Calculated properties

According to HISS, amorphous indium gallium zinc oxide (In:Ga:Zn = 1:3:2 in atomic ratio) with interstitial fluorine (avg. over sites) (remark: a learned potential made the glass; not checked against measurements; a lower hop is often missed; one hop doesn't show how mobile it is) has a minimum hopping barrier E_b of F in charge state -1 of 1.25 eV.
At the HSE06 (relaxed in HSE06) level, oxygen vacancy in 4:1:1 amorphous In-Ga-Sn oxide (In:Ga:Sn cation ratio) (avg. over sites) (remark: a learned potential made the glass; not checked against measurements) shows a smallest single-jump barrier for the vacancy to move, charge +2 of 0.71 eV.
At the HSE06 (relaxed in HSE06) level, interstitial O in amorphous Ga-Zn oxide (Ga:Zn = 5:1) (mean over sites) (remark: a learned potential made the glass; not checked against measurements; it may sooner change its charge at most sites; a lower hop is often missed) shows a lowest single-hop barrier (charge 0, the O-O bond passes to another pair of O) of 1.40 eV.
According to r2SCAN, an interstitial O2 molecule in amorphous In-Ga oxide (In:Ga = 1:2) (mean over sites beside voids) (remark: a learned potential made the glass; not checked against measurements; it may sooner change its charge at most sites; a lower hop is often missed; one hop doesn't show how mobile it is; the sites that gave a value needn't be typical) has a lowest single-hop diffusion barrier for O2 (q = 0) of 1.57 eV.
According to r2SCAN, interstitial O in amorphous In-Ga-O with an In/Ga atomic ratio of 3/1 (avg. over sites) (remark: a learned potential made the glass; not checked against measurements; it may sooner change its charge at most sites; a lower hop is often missed) has a lowest single-hop barrier (charge 0, the O-O bond passes to another pair of O) of 1.04 eV.
At the HSE06 level, oxygen vacancy in 3:1:2 amorphous In-Sn-Zn oxide (In:Sn:Zn cation ratio) (3-site average, 2 In + 1 Sn around O) (remark: a learned potential made the glass; not checked against measurements) shows a smallest single-jump barrier for the vacancy to move, charge +2 of 0.54 eV.
According to DD-PBE0, amorphous In-Zn-O (In:Zn = 1:2) containing one interstitial N2 molecule (mean of void-adjacent sites) (remark: a learned potential made the glass; not checked against measurements; a lower hop is often missed; one hop doesn't show how mobile it is) has a lowest single-hop diffusion barrier for N2 (q = 0) of 1.69 eV.
At the HISS level, interstitial molecular N2 in amorphous In-Ga-Zn-O with In:Ga:Zn of 2:3:1 (mean of void-adjacent sites) (remark: a learned potential made the glass; not checked against measurements; a lower hop is often missed; one hop doesn't show how mobile it is) shows a lowest single-hop diffusion barrier for N2 (q = 0) of 2.17 eV.
At the HSE06 (relaxed in HSE06) level, F_O in amorphous In-Ga-Zn-O (In:Ga:Zn = 4:1:1) (avg. over sites) (remark: a learned potential made the glass; not checked against measurements; a lower hop is often missed; one hop doesn't show how mobile it is) shows a minimum hopping barrier E_b of F in charge state +1 of 1.62 eV.
At the DD-PBE0 level, interstitial H in amorphous In-Mg-O with an In/Mg atomic ratio of 5/1 (avg. over sites) (remark: a learned potential made the glass; not checked against measurements) shows a smallest single-jump barrier for the proton to move to another O, charge +1 of 0.63 eV.
According to HSE06, interstitial H in amorphous In-Zn-O with an In/Zn atomic ratio of 5/1 (local coordination 2 In, mean of 12 sites) (remark: a learned potential made the glass; not checked against measurements; in r2SCAN it would probably ionise first at some sites; a larger cell would probably lower r2SCAN's barrier at some sites) has a lowest E_m for one H jump from metal to metal, charge -1 of 0.88 eV.
According to r2SCAN, interstitial molecular H2 in amorphous In-Ga-Zn-O with In:Ga:Zn of 5:1:3 (mean of void-adjacent sites) (remark: a learned potential made the glass; not checked against measurements) has a lowest single-hop diffusion barrier for H2 (q = 0) of 1.09 eV.
According to DD-PBE0, amorphous indium gallium zinc oxide (In:Ga:Zn = 2:1:1 in atomic ratio) with interstitial oxygen (avg. over sites) (remark: a learned potential made the glass; not checked against measurements; it may sooner change its charge at most sites; a lower hop is often missed) has a lowest single-hop barrier (charge -2, the spare oxide ion moves on) of 0.93 eV and a lowest single-hop barrier (charge 0, the O-O bond passes to another pair of O) of 1.46 eV.
According to HSE06 (relaxed in HSE06), F_O in amorphous In-Ga-Zn-O (In:Ga:Zn = 5:1:6) (avg. over sites) (remark: a learned potential made the glass; not checked against measurements; a lower hop is often missed; one hop doesn't show how mobile it is) has a minimum hopping barrier E_b of F in charge state +1 of 1.73 eV.
At the HSE06 level, interstitial H in amorphous In-Ge-O with an In/Ge atomic ratio of 5/1 (avg. over sites) (remark: a learned potential made the glass; not checked against measurements; in r2SCAN it would probably ionise first at some sites) shows a lowest E_m for one H jump from metal to metal, charge -1 of 0.80 eV.
According to HSE06 (relaxed in HSE06), amorphous indium gallium zinc oxide (In:Ga:Zn = 4:2:3 in atomic ratio) with interstitial chlorine (avg. over sites) (remark: a learned potential made the glass; not checked against measurements; a lower hop is often missed; one hop doesn't show how mobile it is) has a minimum hopping barrier E_b of Cl in charge state -1 of 1.17 eV.
According to r2SCAN, interstitial molecular O2 in amorphous InGaZnO4 (mean of void-adjacent sites) (remark: a learned potential made the glass; not checked against measurements; it may sooner change its charge at most sites; a lower hop is often missed; one hop doesn't show how mobile it is; the sites that gave a value needn't be typical) has a lowest single-hop diffusion barrier for O2 (q = 0) of 1.77 eV.